{"formula": "bare (110) face of tungsten", "case": "(tert-butyl)(dimethylamino)dimethylsilane adsorbed, 1.13 nm² supercell", "xc": "transition-state theory on optB88-vdW//r2SCAN+rVV10", "remark": "not checked against measurements", "activation energy of non-dissociative desorption at 250 °C (Arrhenius) [eV]": 0.94, "log10 of the rate constant for non-dissociative desorption in s⁻¹ at 150 °C": 8.7, "log10 of the rate constant for non-dissociative desorption in s⁻¹ at 250 °C": 10.9, "log10 of the rate constant for non-dissociative desorption in s⁻¹ at 350 °C": 12.3}
{"formula": "amorphous HfO2 surface with an OH density of 6.7 nm⁻²", "case": "reaction [C3H3N2]H* + Hf(NMe2)4 → [C3H3N2]Hf(NMe2)3* + HNMe2 (Hf(NMe2)4 = tetrakis(dimethylamido)hafnium) at a full inhibitor layer of imidazole (bound by imidazole + OH* → C3H3N2* + H2O; 3.3 per nm²), lateral cell area 1.19 nm², under 10 Pa of gas", "xc": "transition-state theory on optB88-vdW//r2SCAN+rVV10", "remark": "not checked against measurements; one patch of a glass that a learned potential made; with estimated vibrations", "common logarithm of the net per-site reaction rate in s⁻¹ at 150 °C, competition from other reactions ignored": 4.1, "common logarithm of the net per-site reaction rate in s⁻¹ at 250 °C, competition from other reactions ignored": 4.1, "common logarithm of the net per-site reaction rate in s⁻¹ at 350 °C, competition from other reactions ignored": 4.0}
{"formula": "bare Mo(110)", "case": "reaction Mo(CO)6 → Mo(CO)6* (between the inhibitors) at a full inhibitor layer of pyridine (bound by pyridine → C5H4N* + ½ H2; 4.6 per nm²), less one molecule per cell,, 1.54 nm² cell, gas at 10 Pa", "xc": "transition-state theory on r2SCAN+rVV10", "remark": "not checked against measurements; from a constrained structure, not a true saddle; other bonds change too; the top may be a constrained point on the way into the layer; with estimated vibrations", "common logarithm of the net per-site reaction rate in s⁻¹ at 250 °C, competition from other reactions ignored": 2.9, "common logarithm of the net per-site reaction rate in s⁻¹ at 350 °C, competition from other reactions ignored": 1.7}
{"formula": "bare (100) face of TiN", "case": "reaction [CH3S]* + Mo(CO)6 → [CH3S]Mo(CO)5* + CO at a full inhibitor layer of methanethiol (bound by MeSH → CH3S* + ½ H2; 6.2 per nm²), less one molecule per cell,, 1.78 nm² supercell", "xc": "optB88-vdW//r2SCAN+rVV10", "remark": "not checked against measurements", "ΔE‡ relative to the separated reactants [eV]": 0.97, "activation energy from the adsorbed state [eV]": 1.46, "energy change of reaction from isolated reactants to adsorbed products [eV]": 0.61, "reaction energy to the fully separated products, referenced to the separated reactants [eV]": 0.62}
{"formula": "bare (0001) face of ruthenium", "case": "reaction TaCl5 → TaCl4* + Cl* at a full inhibitor layer of butanethiol (bound by BuSH → C4H9S* + ½ H2; 5.7 per nm²), 1.57 nm² supercell", "xc": "r2SCAN+rVV10", "remark": "an unconfirmed saddle; the inhibitors move aside, over an unknown barrier", "interatomic distance between the reacting tantalum and chlorine atoms at the transition state [Å]": 2.85, "interatomic distance between the reacting tantalum and ruthenium atoms at the transition state [Å]": 3.46, "interatomic distance between the reacting chlorine and ruthenium atoms at the transition state [Å]": 2.36}
{"formula": "a-Si3N4 slab terminated by NH2 (4.3 nm⁻²) and NH (4.3 nm⁻²)", "case": "MoO2Cl2 adsorbed on a full inhibitor layer of octylphosphonic acid (bound by OctPO3H2 + NH2* → PC8H18O3* + NH3; 4.3 per nm²), less one molecule per cell,, 1.16 nm² supercell", "xc": "transition-state theory on optB88-vdW//r2SCAN+rVV10", "remark": "not checked against measurements; one patch of a glass that a learned potential made; the reference layer relaxed to a lower form; the slab has a lower form; with estimated vibrations", "log10 of the rate constant for non-dissociative desorption in s⁻¹ at 250 °C": 11.5, "log10 of the rate constant for non-dissociative desorption in s⁻¹ at 400 °C": 12.6}
{"formula": "bare (111) face of copper", "case": "reaction TiBr4 → TiBr3* + Br* at a full inhibitor layer of aniline (bound by aniline → C6H6N* + ½ H2; 5.4 per nm²), lateral cell area 1.48 nm², under 10 Pa of gas", "xc": "transition-state theory on optB88-vdW//r2SCAN+rVV10", "remark": "not checked against measurements; a surface atom is drawn up, over an unknown barrier; from a constrained structure, not a true saddle; includes a rearrangement of the surface; the inhibitors move aside, over an unknown barrier; the product can fall back, so it assumes a further step that takes 1 s; the top may be a constrained point on the way into the layer; the top of the way in, as none of the reaction's own was located; with estimated vibrations", "common logarithm of the net per-site reaction rate in s⁻¹ at 250 °C, competition from other reactions ignored": -25.2, "common logarithm of the net per-site reaction rate in s⁻¹ at 400 °C, competition from other reactions ignored": -19.6, "common logarithm of the net per-site reaction rate in s⁻¹ at 550 °C, competition from other reactions ignored": -16.0}
{"formula": "model SiOCH: methylated a-SiO2, 2.8 Si-CH3 nm⁻², 1.4 OH nm⁻²", "case": "reaction O-H* + Mn(iPr-amd)2 → O-Mn(iPr-amd)* + HiPr-amd (Mn(iPr-amd)2 = bis(N,N'-diisopropylacetamidinato)manganese), 1.45 nm² supercell", "xc": "r2SCAN+rVV10", "remark": "one patch of a glass that a learned potential made; the slab may have a lower form", "newly formed Mn-O bond length in the product [Å]": 1.87}
{"formula": "amorphous Al2O3 surface with an OH density of 7.2 nm⁻²", "case": "reaction O-H* + SiH4 → O-SiH3* + H2, lateral cell area 1.11 nm², under 10 Pa of gas", "xc": "transition-state theory on rev-vdW-DF2//r2SCAN+rVV10", "remark": "this method missed its lab check on sticking probabilities; a higher saddle may lie on the way; an unconfirmed saddle; an upper limit; from a constrained structure, not a true saddle; one patch of a glass that a learned potential made; other bonds change too; the slab has a lower form", "log10(k_−1/s⁻¹) for the reverse step at 250 °C": 1.1}
{"formula": "disordered RuO2 layer on Ru(0001), with 3.8 OH per nm² (a model of ruthenium's native oxide)", "case": "reaction AlMe2(OiPr) → AlMe(OiPr)* + Me* (AlMe2(OiPr) = isopropoxodimethylaluminium), 1.57 nm² cell, gas at 10 Pa", "xc": "transition-state theory on rev-vdW-DF2//r2SCAN+rVV10", "remark": "this method missed its lab check on sticking probabilities; a higher saddle may lie on the way; a lower, reacted state exists; a structure isn't fully relaxed; its electronic state is in doubt; one patch of a glass that a learned potential made; the adsorbed molecule has a nearly broken bond; the reference surface relaxed to a lower form", "Arrhenius activation energy Ea with the adsorbed state as initial state, T = 250 °C [eV]": 0.11, "log10 of the rate constant from the adsorbed state in s⁻¹ at 250 °C": 11.9, "log10(r_fwd / s⁻¹) per site at 250 °C, reverse reaction neglected": 4.3}